{"compound": "In3AsSb2", "space_group": "Imm2", "system": "(010) face, d_slab = 6.9 Å", "method": "PBE0+D3(BJ)", "electron affinity [eV]": 3.83}
{"compound": "magnesium monosulfide", "space_group": "P63mc", "system": "(10-10) face, d_slab = 10.5 Å", "method": "r2SCAN+rVV10", "electron affinity [eV]": 3.77}
{"compound": "MnPtSe3S", "system": "nanosheet", "method": "r2SCAN meta-GGA", "remark": "doubtful", "electron affinity [eV]": 5.33}
{"compound": "antimony tritelluride", "space_group": "R-3m", "system": "nanosheet, thickness of 2 layers", "method": "DFT-LDA", "electron affinity [eV]": 4.32}
{"compound": "RbAlO2", "space_group": "Pna21", "system": "(010) surface, 8.0 Å film", "method": "DFT (PBE)", "electron affinity [eV]": 1.79}
{"compound": "2H-gallium(III) antimonide", "system": "(10-10) face, d_slab = 15.2 Å", "method": "DFT-LDA", "electron affinity [eV]": 4.39, "experimental value": "GaSb (cubic, F-43m): electron affinity = 4.06 eV (300 K)"}
{"compound": "Pb3SSe2", "space_group": "Immm", "system": "(010) face, d_slab = 6.0 Å", "method": "r2SCAN meta-GGA", "electron affinity [eV]": 2.81}
{"compound": "cadmium zinc telluride (CdZn4Te5)", "space_group": "I-4m2", "system": "(100) face, d_slab = 8.9 Å", "method": "HSE06 hybrid DFT", "electron affinity [eV]": 3.34}